Computed values

Crystal & Space group & System & Theory & Result \\
\hline
LiMn9Ge8Te18 & Cmmm & (010) surface & DFT (r2SCAN) & work function 4.6 eV \\
SiSeS & I$\bar{4}$2d, tetragonal & temperature: 300 & Boltzmann equation in PET-MAD, on a structure that the potential relaxed and DFT didn't & relative coherence contribution to the lattice thermal conductivity at 300 K (BTE, machine-learned potential) 6.00 %; proportion of heat-carrying phonon scattering due to 4-phonon interactions at 300 K (Peierls-Boltzmann equation, machine-learning force field) 17.0 %; thermal-conductivity-weighted median phonon mean free path at 300 K from the BTE with a machine-learning interatomic potential 47.6 nm; BTE-calculated a-axis lattice thermal conductivity κ$_{L}$ at T = 300 K using a machine learning potential (MLP) 1.31 W m⁻¹ K⁻¹; κ$_{ph}$,b (300 K, MLIP + BTE) 1.31 W m⁻¹ K⁻¹; κ$_{ph}$ ∥ c (300 K, BTE, ML potential) 1.20 W m⁻¹ K⁻¹ \\